DFT results

The (10-10) surface of MgS (P63mc) (6.9 Å film) was studied in DFT (LDA), where its theoretical smallest direct gap equals 3.048 eV.